Calculated properties

r2SCAN's bands fitted to HSE06's (with spin-orbit coupling) gives CsCu3TiSe4 in P21/m a band gap (+) or band overlap (−) of the band structure used, in HSE06 with SOC of 2.11 eV.
r2SCAN meta-GGA predicts that the (001) surface of Cu2ZnSiTe3S in Cm (remark: may be polar) has a surface energy γ of 0.77 J/m2.
r2SCAN meta-GGA predicts that Ca3Rh4Ge4 in I-43m has a shear modulus μ of 41 GPa and a Young's modulus of 109 GPa.
DD-r2SCANH with spin-orbit coupling gives TlSe-type thallium indium ditelluride a bandgap difference (lowest direct − fundamental, DD-r2SCANH) of 0.00 eV.
r2SCAN meta-GGA predicts that Co(C6H6O2N4S)2(NO3)2 in P-1 has an E_f of -0.19 eV atom⁻¹.
HSE06 hybrid DFT gives ordered Hf0.75Zr0.25O2 in I-42m a computed lowest direct bandgap of 6.16 eV, a computed band gap including spin-orbit coupling of 6.17 eV, a density of 9.42 g/cm^3 and an energy relative to competing phases of 46 meV per atom.
r2SCAN meta-GGA predicts that La3BiS6 in R-3 has a κph,a (300 K, r2SCAN BTE) of 2.69 W/m-K, a phonon thermal conductivity along b at 300 K from r²SCAN Boltzmann transport calculations of 2.69 W/m-K, a r2SCAN BTE lattice thermal conductivity along c at 300 K of 2.40 W/m-K, a Λ50 at 300 K (phonon BTE, r2SCAN) of 73.2 nm, a direction-averaged phonon thermal conductivity of the isotopically pure crystal at 300 K from the Boltzmann transport equation with r2SCAN of 2.59 W/m-K and a Γ_4ph/Γ_total of heat-carrying phonons at 300 K (r2SCAN, BTE) of 5.3 %.
r2SCAN meta-GGA predicts that Sr2GaGeP in P2_1/m has a density of 4.06 g/cm^3, an energy relative to competing phases of 36 meV per atom and a cohesive energy Ec of 3.61 eV atom⁻¹.
r2SCAN meta-GGA predicts that Th3WN6 in Cmc21 has a net magnetic moment μ of 0.00 μB/atom.
r2SCAN meta-GGA gives BaLaAlO4 in P2_12_12_1 a density of 5.83 g/cm^3, an energy relative to competing phases of -12 meV per atom and a cohesive energy Ec of 6.40 eV atom⁻¹.
r2SCAN+rVV10 gives the (110) surface of K3SbS3 in P213 a surface energy γ of 0.34 J/m2.
GGA-PBEsol gives SrGa2 in P6/mmm a phonon contribution to the resistivity at T = 300 K along the best-conducting axis of 25.41 μΩ·cm, a maximum-to-minimum directional resistivity ratio of 2.29, a ρph(77 K) from Ziman's resistivity formula of 5.94 μΩ·cm, a temperature coefficient of the phonon-limited resistivity at 300 K of 0.351 % per K, a Drude relaxation time at 300 K of 10.2 fs and a PBEsol plasma energy of 3.91 eV.
vdW-DF-cx predicts that Ca7Sb3O2 in Cmmm has a density of 4.06 g/cm^3, an energy relative to competing phases of 98 meV per atom and a density of states at the Fermi level of 0.33 per eV per atom.
r2SCAN+rVV10 predicts that vanadium pentoxide in Pnma has a vertical energy gap from the conduction band edge to the next band up of 0.07 eV, a minimum energy spacing between the highest and second-highest valence bands near the band edge of 0.00 eV, a hole effective mass in the lightest direction of 3.35 m_e, a maximum eigenvalue of the hole effective-mass tensor of 7.85 m_e, a depth of the highest opposite-spin valence state below the valence band maximum of 0.00 eV and a VB1–VB2 splitting at the VBM of 0.00 eV.
r2SCAN meta-GGA predicts that Cu2MgSnTe4 in I-42m has a mean atomic volume of 29.9 Å^3/atom.
r2SCAN+U gives CuZn2TeO6 in Ibca a maximum local magnetic moment of 0.71 Bohr magnetons, a magnetic polarization J of 0.00 T and an energetic preference for ferromagnetism over the lowest-lying alternative ordering of -2 meV per magnetic atom.
r2SCAN+rVV10 gives dizirconium silicide(101) in I4/mcm a surface energy γ of 2.32 J/m2.
HSE06 hybrid DFT gives BeCdGe2P4 in I-4 a lattice thermal conductivity along the most conductive direction at 300 K from the Boltzmann transport equation with HSE06 of 22.85 W/m-K.
r2SCAN meta-GGA predicts that fcc rhodium has a bulk modulus K of 283 GPa. In experiments on it, the bulk modulus is 280.1 GPa (fcc).
r2SCAN+D4 gives zirconium trisulfide in P2_1/m a κph,a (300 K, r2SCAN BTE) of 11.38 W/m-K, a phonon thermal conductivity along b at 300 K from r²SCAN Boltzmann transport calculations of 23.38 W/m-K, a r2SCAN BTE lattice thermal conductivity along c at 300 K of 1.59 W/m-K, a Γ_4ph/Γ_total of heat-carrying phonons at 300 K (r2SCAN, BTE) of 9.6 %, a Λ50 at 300 K (phonon BTE, r2SCAN) of 67.6 nm and a direction-averaged phonon thermal conductivity of the isotopically pure crystal at 300 K from the Boltzmann transport equation with r2SCAN of 12.26 W/m-K.
r2SCAN meta-GGA gives cadmium selenide(11-22) in P6_3mc a surface energy γ of 0.47 J/m2.
Boltzmann equation in the hybrid HSE06 gives SrZn2As2 in P-3m1 (temperature: 300) an orientationally averaged κph at T = 300 K from the BTE with HSE06 force constants of 4.51 W/m-K, a lowest principal lattice thermal conductivity (LTC) at 300 K from an HSE06 phonon BTE calculation of 3.32 W/m-K, a κL anisotropy (max/min) at 300 K from the HSE06 phonon BTE of 1.54 and a mean relative phonon linewidth at 300 K (BTE, HSE06) of 2.01 %.
r2SCAN meta-GGA gives CaCu5-type lanthanum pentanickel a spectral width of the hyperbolic region of 0.00 eV, a C* value in CIELAB colour space of 4, a L* colour parameter of 83, a colour coordinate a* of -1, a CIE 1976 colour parameter b* of 4 and a minimum plasma energy over polarizations of 3.69 eV.
rev-vdW-DF2 gives MgGa2SnN4 in Pmn21 a net magnetic moment μ of 0.00 μB/atom.